tetragonal Pt-Cu-Ag compound Pt9Cu2Ag [P4/mmm, no. 123] by DFT (r2SCAN) -> C_abs/V of a small sphere in water (400–700 nm) 14 μm²/μm³, C_abs/V of a small sphere in water (700–1350 nm) 2.3 μm²/μm³
monoclinic Y-Ir-Ga compound Y2IrGa3 [Cm, no. 8] by DFT (r2SCAN) -> C_abs/V of a small sphere in water (400–700 nm) 16 μm²/μm³, C_abs/V of a small sphere in water (700–1350 nm) 5.3 μm²/μm³
tetragonal Sc-Co compound Sc2Co [I4/mmm, no. 139] by DFT (r2SCAN) -> C_abs/V of a small sphere in water (400–700 nm) 16 μm²/μm³, C_abs/V of a small sphere in water (700–1350 nm) 5.5 μm²/μm³
orthorhombic TmCoC2 (thulium cobalt carbide) [Amm2, no. 38] by DFT (r2SCAN) -> C_abs/V of a small sphere in water (400–700 nm) 12 μm²/μm³, C_abs/V of a small sphere in water (700–1350 nm) 8.8 μm²/μm³
Co5Zn4 [I4/mmm] by DFT (r2SCAN) -> C_abs/V of a small sphere in water (400–700 nm) 20 μm²/μm³, C_abs/V of a small sphere in water (700–1350 nm) 5.4 μm²/μm³
trigonal Rh3Cu2Sb (rhodium copper antimonide) [P-3m1, no. 164] by DFT (r2SCAN) -> C_abs/V of a small sphere in water (400–700 nm) 15 μm²/μm³, C_abs/V of a small sphere in water (700–1350 nm) 5.1 μm²/μm³
CdP3 [Pmmn] by DFT (r2SCAN) -> C_abs/V of a small sphere in water (400–700 nm) 10 μm²/μm³, C_abs/V of a small sphere in water (700–1350 nm) 2.5 μm²/μm³
Sc2CoIn [P4/mmm] by DFT (r2SCAN) -> C_abs/V of a small sphere in water (400–700 nm) 11 μm²/μm³, C_abs/V of a small sphere in water (700–1350 nm) 7.3 μm²/μm³
hexagonal Zr-Rh-Al compound Zr6RhAl2 [P-62m, no. 189] by DFT (r2SCAN) -> C_abs/V of a small sphere in water (400–700 nm) 14 μm²/μm³, C_abs/V of a small sphere in water (700–1350 nm) 5.3 μm²/μm³
2H-VTe2 [P63/mmc] by r2SCAN+rVV10 -> C_abs/V of a small sphere in water (400–700 nm) 9.8 μm²/μm³, C_abs/V of a small sphere in water (700–1350 nm) 4.7 μm²/μm³
BaAl3 [P63/mmc] by DFT (r2SCAN) -> C_abs/V of a small sphere in water (400–700 nm) 13 μm²/μm³, C_abs/V of a small sphere in water (700–1350 nm) 5.0 μm²/μm³
hexagonal Sc-Au-Al compound ScAu2Al [P6_3/mmc, no. 194] by DFT (r2SCAN) -> C_abs/V of a small sphere in water (400–700 nm) 15 μm²/μm³, C_abs/V of a small sphere in water (700–1350 nm) 6.3 μm²/μm³